DFT results

Formula, Space group, System, Method, Remark, Result, lab value
SrEu2Zn, #123, -, r2SCAN+rVV10, -, Wulff shape elongation 1; equilibrium crystal shape (ECS) flatness 1.15; fraction of the Wulff shape covered by the predominant {hkl} family 22 %; Wulff-shape surface energy Σγ_hkl A_hkl/ΣA_hkl 0.624 J m-2; nanoparticle formation energy (size 5 nm) 0.057 eV/atom; equilibrium morphology sphericity 0.95, -
AgScP2Se6, #163, -, r2SCAN+D4, -, bulk modulus K 27 GPa, -
Pb16AuZr12Ti3O48, #1, -, r2SCAN meta-GGA, -, formation energy per atom -2.52 eV/atom, -
MgPdAu4, #12, -, r2SCAN meta-GGA, -, formation energy per atom -0.33 eV/atom, -
NaTl-type NaIn, -, -, r2SCAN meta-GGA, -, density 4.66 g/cm^3; signed distance to the hull of all other phases (positive above) -6 meV per atom; E_coh per atom 1.99 eV/atom; electronic density of states at the Fermi level N(EF) 0.14 per eV per atom, density 4.7 g/cm³ (B32)
MnNi2(001) surface, #123, -, r2SCAN meta-GGA, -, surface energy 2.46 J m-2, -
Sr4Pd3Ge, #25, -, r2SCAN meta-GGA, -, bulk modulus K 38 GPa, -
Gd2Si2O7 (gadolinium disilicate), #14, N_i, r2SCAN meta-GGA, with one O atom pushed out of its site, volume occupied by a single inserted N atom 7.5 Å^3, -